Computed values

With r²SCAN, we obtain for C2 Cs2 Eu1 O6 [R-3m, rhombohedral] an average electron effective mass of 0.93 m_0. Calculations on Cs2 Mn1 Na1 O4 [P21/m, monoclinic] with r2SCAN+U yield an average electron effective mass of 13.00 m_0. Calculations on Cr3 Rh1 S6 [R-3, rhombohedral] with r²SCAN yield an average electron effective mass of 0.39 m_0. Calculations on Sr2CdO2Br2 [C2/m] with r²SCAN yield an average electron effective mass of 0.40 m_0. With r2SCAN+rVV10, we obtain for Al1 Bi2 K3 [Ibam, orthorhombic] an average electron effective mass of 0.12 m_0. Calculations on K3VO4 [I-42m] with r²SCAN yield an average electron effective mass of 1.60 m_0. With r²SCAN, we obtain for C3 Eu2 O9 [C2, monoclinic] an average electron effective mass of 37.00 m_0. With r2SCAN+rVV10, we obtain for Ac2 At2 Pb1 [R-3m, rhombohedral] an average electron effective mass of 0.42 m_0.